Simulation summary

- Pr2(HPO3)3·H2O (space group P2_1/c), Zr atom occupying a Pr lattice site, on the 4e position, fractional coordinates 0.09, 0.21, 0.46: r2SCAN with HSE06 band edges (remark: 4f levels left out) (+/0) donor level above the valence band 5.07 eV, (+/0) donor level below the conduction band 2.35 eV, (0/−) acceptor level above the valence band 6.54 eV, (0/−) acceptor level below the conduction band 0.89 eV
- HgP2 (space group Pna21), (100) surface, ending in Hg over P, from the bulk band edges: hybrid DFT (HSE06) electron affinity χ 3.22 eV
- BaZnPF (space group P4/nmm), H interstitial: r2SCAN with HSE06 band edges (+/0) donor level above the valence band 1.21 eV, (+/0) donor level below the conduction band 0.01 eV
- Ti2V3C4(101) surface (space group C2/m), terminated by V over Ti2VC4: DFT (r2SCAN) outward shift δz of outer V atoms with respect to mid-slab -0.22 Å
- MgZn3O4 (space group Pmn2_1), Al atom occupying a Zn lattice site, 2a (0, 0.83, 0.5), allowed μi giving the lowest defect ΔHf: r2SCAN with HSE06 band edges charge-state +1 formation energy (EF at the VB maximum) -2.59 eV, charge-state 0 formation energy (EF at the VB maximum) 0.56 eV
- CuSb2F12 (space group P-1), (010) surface, ending in half a plane of Cu over 6 F: r2SCAN+rVV10 γ_surf 0.36 J/m²
- LiSi2B(101) surface (space group P4_2/nmc), terminated by Li over 2 Si, from the bulk band edges: DFT (r2SCAN) ionization potential (IP) 3.96 eV
- baddeleyite-type NbON, F atom occupying an O lattice site: hybrid DFT (HSE06) (+/0) donor level above the valence band 2.74 eV, (+/0) donor level below the conduction band 0.02 eV